Computed values

With HSEsol, we obtain for a neutral Cs vacancy in CsBC4N4 [I41/a] (40-atom cell) a calculated widest gap near the Fermi level of 7.300 eV, a net spin moment of the cell of 1 μB and a largest spin moment on one atom of 0.036 μB. With DFT-LDA, we obtain for VSnS4 [Pmn21] a magnetic moment of 0.12 μB per atom. Calculations on Hf₂NbC₃ (hafnium niobium carbide) [P3̄m1, no. 164] with r2SCAN meta-GGA yield a lattice constant a of 3.240 Å, a lattice constant c of 7.945 Å, a density of 11.17 g/cm³, a mean distance to the nearest neighbour of 2.283 Å and a shortest distance between two atoms of 2.265 Å. Calculations on the (112̄0) facet of NaLuSe₂ (sodium lutetium selenide) [R3̄m, no. 166] (8.0 Å film) with DFT-LDA (remark: doubtful: it includes the strain energy of another functional's geometry) yield a surface energy of 0.80 J/m². With AM05, we obtain for W at the Mg position (WMg) in MgAl₂O₄ (magnesium aluminum oxide) [I4₁/amd, no. 141] (1 in 4) (remark: doubtful: it includes the strain energy of another functional's geometry) a substitution energy of 9.50 eV. Calculations on a sheet of VSe5 [Cmcm] (2 layers) with r2SCAN+D3(BJ) yield a magnetic moment of 0.17 μB per atom. With r2SCAN meta-GGA, we obtain for the (001) facet of RhAg₈ intermetallic [I4/mmm, no. 139] (8.1 Å film) a work function of 4.38 eV. Calculations on Ga substituting for Pt (site 3 of 5) in Pt7Cu5 [C2] (1 in 21) with HSE03 yield a density of states within about 0.4 eV of the Fermi level of 0.580 states/eV per atom. With HISS, we obtain for FeSb₂O₆ (100) [P4₂/mnm, no. 136] (7.0 Å film) (remark: doubtful: the result may have an error that comes from the set-up or the analysis) a largest spin moment on one atom of 3.725 μB. With r2SCAN meta-GGA, we obtain for In substituting for Zn (next to 4 Ir and 6 Zn) in LaIr4Zn8 [C2/m] (1 in 16) a lattice constant a of 10.30 Å, a lattice constant b of 8.714 Å, a lattice constant c of 5.606 Å, a mean distance from the doped site to its 10 nearest neighbours of 2.808 Å and a change in volume per atom of 2.055 %. Calculations on ordered Mg₀.₂₅Hg₀.₇₅Se₀.₂₅Te₀.₇₅ [R3m, no. 160] with PET-OMAD-S (machine-learned potential) yield a lowest optical phonon at the zone centre (negative if imaginary) of 14.37 cm⁻¹. With r2SCAN meta-GGA, we obtain for Al at the Zn position (AlZn) (site 1 of 2) in MgZn₂Te₃ (magnesium zinc telluride) [P2₁, no. 4] (1 in 8) a lattice constant a of 6.282 Å, a lattice constant b of 6.278 Å, a lattice constant c of 9.862 Å, a mean distance from the doped site to its 4 nearest neighbours of 2.700 Å and a change in volume per atom of 1.632 %. Calculations on VNbO₄ (vanadium niobium oxide) [C2/m, no. 12] with HSE06 hybrid DFT yield a volume of 12.7 Å³ per atom. With HSE06 hybrid DFT, we obtain for the (100) facet of YAgSe₂ (yttrium silver selenide) [P4̄2₁m, no. 113] (16.6 Å film) a surface energy of 0.48 J/m². With r2SCAN+D3(BJ)-ATM, we obtain for a neutral Y vacancy in Ca5Mg4Y [P4/mmm] (40-atom cell, from the pure elements) (remark: doubtful) a formation energy of 1.02 eV. Calculations on Nb at the Ta position (NbTa) in ScGe₂TaO₈ [I4̄, no. 82] (1 in 4) with HSE06 hybrid DFT yield a lattice constant a of 4.787 Å, a lattice constant c of 10.41 Å, a mean distance from the doped site to its 8 nearest neighbours of 2.110 Å and a change in volume per atom of 0.002 %. Calculations on W₂TiVO₈ (tungsten titanium vanadium oxide) [Imm2, no. 44] with DFT (PBEsol) yield a density of states within about 0.4 eV of the Fermi level of 0.510 states/eV per atom, a shear modulus (Hill average) of 108.8 GPa, a Young's modulus (Hill average) of 285.6 GPa, a Poisson's ratio (Hill average) of 0.313, a longitudinal speed of sound in a polycrystal of 7.160 km/s and a transverse speed of sound in a polycrystal of 3.735 km/s. Calculations on the (100) facet of Cs₂PbBr₄ (cesium lead bromide) [C2/m, no. 12] (18.7 Å film) with TASK yield an ionization energy of 5.64 eV. With HSE06 hybrid DFT, we obtain for the (10-10) surface of Hf3Pt2NiAl3 [P-62m] (18.3 Å film) a work function of 4.10 eV. With HSE06 hybrid DFT, we obtain for Sr₂ZnPAs (110) [Cmc2₁, no. 36] (4.1 Å film) an electron affinity of 1.90 eV. Calculations on Y₆RuIn₂ intermetallic [P6̄2m, no. 189] with r2SCAN+SOC yield a density of states within about 0.4 eV of the Fermi level of 1.110 states/eV per atom. With MACE-MPA-0+D3(BJ) (machine-learned potential), we obtain for ordered Sn₀.₅Ge₀.₅Bi₂Te₄ [Cm, no. 8] a volume of 32.6 Å³ per atom. Calculations on ordered PbS₀.₈Te₀.₂ (001) [Immm, no. 71] (10.6 Å film) with HSE06 hybrid DFT yield an electron affinity of 4.29 eV. With DFT (PBEsol), we obtain for the (100) facet of CuSn₂ intermetallic [Pnma, no. 62] (10.7 Å film) a calculated band gap of 0.00 eV.